Simulation summary

At the r2SCAN meta-GGA level, a neutral P-on-Al antisite (site 2 of 4) in Al4PAs3 (Pmn21) (32-atom cell) shows a calculated largest spacing between adjacent energy levels near the Fermi level of 0.638 eV and a calculated occupied-unoccupied gap of 0.165 eV. According to DFT (PBEsol), a Be substitutional on Mg (Be(Mg)) in Mg2CdS2Se (Cmc2_1, orthorhombic) (site fraction 1/12) has a calculated largest spacing between adjacent energy levels near the Fermi level of 2.257 eV and a calculated occupied-unoccupied gap of 2.257 eV.